When a neutral In-on-Au antisite in BaAuIn2Ge (barium gold indium germanide) (I4mm) (25-atom supercell, elemental reference states) is calculated with r²SCAN+SOC (remark: doubtful: it includes the strain energy of another functional's geometry), the E_form is 0.89 eV.
When a neutral native Sc interstitial in Sc8InS4 (scandium indium sulfide) (I4/m) (26-atom supercell, elemental reference states) is calculated with r²SCAN+rVV10 (remark: doubtful: it includes the strain energy of another functional's geometry), the E_form is 2.89 eV.
We ran DFT (LDA) on a neutral Ag-on-Ni antisite in Ni3AgIn2 intermetallic (P-6m2) (36-atom supercell, elemental reference states) (remark: doubtful: it includes the strain energy of another functional's geometry) and found that its E_form is 0.15 eV.
When a neutral In vacancy in Y6In2NO (Fm-3m) (40-atom supercell, elemental reference states) is calculated with SOGGA (remark: doubtful: it includes the strain energy of another functional's geometry), the E_form is 4.16 eV.
We ran DFT-PBEsol on neutral Kr at an interstitial site in La2Pd6BSn (C2/m) (30-atom supercell, elemental reference states) and found that its E_form is 3.82 eV.
We ran DFT-HSE06 on a neutral Mg vacancy (site 2 of 2) in Mg2ZrSnO6 (magnesium zirconium tin oxide) (R3) (40-atom supercell, elemental reference states) (remark: doubtful: it includes the strain energy of another functional's geometry) and found that its E_form is 9.64 eV.
When a neutral Bi-on-Ga antisite in In6GaBi intermetallic (P4/mmm) (32-atom supercell, elemental reference states) is calculated with DFT-HSE06 (remark: doubtful: it includes the strain energy of another functional's geometry), the E_form is 0.30 eV.
We ran r²SCAN+rVV10 on neutral Cu at an interstitial site in ordered In0.4Ga0.6As0.8Sb0.2 (Cm) (30-atom supercell, elemental reference states) and found that its E_form is 1.87 eV.
We ran PET-OMat-S (machine-learned potential) on a neutral In vacancy (site 1 of 4) in CaLa2In9 intermetallic (P4/mmm) (24-atom supercell, elemental reference states) and found that its E_form is 0.93 eV.
When a neutral La vacancy (6-fold site) in La2CN3Cl (Cmmm) (28-atom supercell, elemental reference states) is calculated with DFT-PBEsol, the E_form is 6.55 eV.
When a neutral Se vacancy (site 1 of 5) in ordered In0.5Ga0.5S0.375Se0.625 (P3m1) (48-atom supercell, elemental reference states) is calculated with r²SCAN+D3(BJ), the E_form is 2.00 eV.
When a neutral La-on-Rb antisite (site 2 of 2) in Rb3LaCl6 (R-3) (30-atom cell, from the pure elements) is calculated with AM05 (remark: doubtful: it includes the strain energy of another functional's geometry), the E_form is 1.77 eV.
When a neutral Sc vacancy (3-fold site) in Sc3N2 (scandium nitride) (P-3m1) (35-atom cell, Sc-rich growth conditions) is calculated with DFT-HSE06 (remark: doubtful: it includes the strain energy of another functional's geometry), the E_form is 2.94 eV.
When a neutral Ga vacancy in Mg5In2Ga (C2/m) (32-atom cell, from the pure elements) is calculated with DFT-PBEsol (remark: doubtful), the E_form is 1.41 eV.
We ran DFT-PBEsol on a neutral Au-on-Na antisite in NaAu3ZrTe4 (sodium gold zirconium telluride) (P-43m) (36-atom supercell, elemental reference states) and found that its E_form is 1.84 eV.
We ran PET-OMAD-S (machine-learned potential) on a neutral native C interstitial in HfZrCSb (P-3m1) (32-atom supercell, elemental reference states) and found that its E_form is 2.16 eV.
We ran PBEsol+D3(BJ) on a neutral Hg vacancy in HgZn2STe2 (P3m1) (24-atom supercell, elemental reference states) (remark: doubtful: it includes the strain energy of another functional's geometry) and found that its E_form is 1.00 eV.
We ran r²SCAN+SOC on a neutral Al vacancy (site 2 of 4) in ordered Sr0.75Ca0.25Al2 (Cm) (36-atom supercell, elemental reference states) (remark: doubtful: it includes the strain energy of another functional's geometry) and found that its E_form is 1.23 eV.
When a neutral Mg vacancy (site 2 of 2) in ordered MgSn0.5Si0.5N2 (P21) (32-atom supercell, elemental reference states) is calculated with DFT-PBEsol, the E_form is 6.60 eV.
We ran r²SCAN+D3(BJ)-ATM+SOC on a neutral Au vacancy (12-fold site) in LaAu9Zn3 intermetallic (P-1) (26-atom supercell, elemental reference states) (remark: doubtful: it includes the strain energy of another functional's geometry) and found that its E_form is 0.79 eV.
When a neutral Si vacancy (next to 3 Cu and 3 Ni) in Ca2Ni3CuSi2 (calcium nickel copper silicide) (P3m1) (32-atom supercell, elemental reference states) is calculated with DFT-r2SCAN, the E_form is 3.20 eV.
When a neutral Hf interstitial in Hf3Si2 (P4/mbm) (30-atom cell, Hf-rich) is calculated with DFT-HSE06 (remark: doubtful: it includes the strain energy of another functional's geometry), the E_form is 6.53 eV.
We ran DFT-r2SCAN on a neutral Ru-on-Co antisite (14-fold site) in Ru2Co3Al5 intermetallic (P4/mmm) (40-atom supercell, elemental reference states) and found that its E_form is -0.49 eV.
When a neutral Al interstitial in InAlSb2 (Pm) (48-atom cell, from the pure elements) is calculated with AM05 (remark: doubtful: it includes the strain energy of another functional's geometry), the E_form is 1.70 eV.